DFT (PBEsol) predicts that LaGdTa₂O₈ [P2] ((1,1) superlattice) (remark: doubtful) has an effective mass of electrons of 9.24 mₑ.
DFT (r2SCAN) gives CuAgP₂N₄ [I-4] ((1,1) superlattice) an effective mass of electrons of 0.45 mₑ.
GLLB-SC predicts that BaGaSb [P3m1] has an effective mass of electrons of 0.25 mₑ.
DFT (PBEsol) gives YLuNb₂O₈ [P-1] ((2,2) superlattice) (remark: doubtful) an effective mass of electrons of 1.47 mₑ.
mBJ gives ZnGa₂Se₄ [P-42m] an effective mass of electrons of 0.22 mₑ.
DFT (r2SCAN) gives Mg₂Zn₂SSe₃ [P-42₁m] ((2,2) superlattice) an effective mass of electrons of 0.19 mₑ.
DFT (r2SCAN) predicts that CsRhS₂ [R-3m] has an effective mass of electrons of 0.42 mₑ.
HSE12 predicts that Sr₂LiCuP₂ [Pmm2] ((1,1) superlattice) has an effective mass of electrons of 0.62 mₑ.
DFT (PBEsol) gives Cd3MgSe2S2 [R3m] (4 + 4 superlattice) an effective mass of electrons of 0.11 mₑ.
DFT (r2SCAN) predicts that Ga₄Se₄TeS [Pmm2] ((2,2) superlattice) has an effective mass of electrons of 0.48 mₑ.
rMS-RPBEl gives RbZnP [P6₃/mmc] an effective mass of electrons of 0.14 mₑ.
DFT (r2SCAN) predicts that ScInNb₂O₈ [P2] ((1,1) superlattice) has an effective mass of electrons of 1.10 mₑ.
HISS predicts that Ag₂ScAlO₄ [P2/c] ((2,2) superlattice) has an effective mass of electrons of 0.61 mₑ.
BLYP gives Al₂NbVO₈ [Pmma] ((2,2) superlattice) (remark: doubtful) an effective mass of electrons of 3.66 mₑ.
WC gives Ag₂Au₂SnGeO₄ [C2] ((1,1) superlattice) an effective mass of electrons of 0.55 mₑ.
hybrid DFT (HSE06) gives Cs2BiSbS4 [R3m] (1 + 1 superlattice) an effective mass of electrons of 0.26 mₑ.
hybrid DFT (HSE06) gives Sr2Sb2O4BrCl [Pm] (1 + 1 superlattice) an effective mass of electrons of 0.95 mₑ.
DFT (r2SCAN) gives Sr₂MgZnP₂F₂ [P2₁/m] ((2,2) superlattice) an effective mass of electrons of 0.37 mₑ.
MGGAC predicts that B₂AsP [P-4m2] ((2,2) superlattice) has an effective mass of electrons of 0.33 mₑ.
DFT (PBEsol) gives Zn4SSeTe2 [I-4] an effective mass of electrons of 0.10 mₑ.
DFT (PBEsol) gives Na₂Cu₂BrClI₂ [P3m1] ((1,1) superlattice) an effective mass of electrons of 0.22 mₑ.
PBEsol+D3(BJ) gives ordered Sn₀.₅Ge₀.₅Se₂ [P222₁] ((2,2) superlattice) an effective mass of electrons of 0.26 mₑ.
r2SCAN+D3(BJ) predicts that CdCN2 [R-3m] has an effective mass of electrons of 0.68 mₑ.
hybrid DFT (HSE06) predicts that chalcopyrite ZnSiAs₂ has an effective mass of electrons of 0.34 mₑ.
HSE06+D3 gives Y₂H₂ClI₃ [P3m1] an effective mass of electrons of 0.89 mₑ.
MGGAC predicts that Ge₄N₄SO [Cm] has an effective mass of electrons of 0.30 mₑ.
DFT (PBEsol) predicts that HfAuIn [F-43m] has an effective mass of electrons of 0.30 mₑ.
hybrid DFT (HSE06) predicts that ZnSiSbAs [C2] (3 + 3 superlattice) has an effective mass of electrons of 0.12 mₑ.
hybrid DFT (HSE06) predicts that cubic CaGeO₃ perovskite has an effective mass of electrons of 0.24 mₑ.
EV93 predicts that CsRbMgCdSb2 [Pm] (2 + 2 superlattice) has an effective mass of electrons of 0.24 mₑ.
WC gives GdLuO₃ [P-3m1] ((2,2) superlattice) (remark: doubtful) an effective mass of electrons of 6.97 mₑ.
hybrid DFT (HSE06) predicts that SrCaMgH₆ [P3m1] ((1,1) superlattice) has an effective mass of electrons of 0.43 mₑ.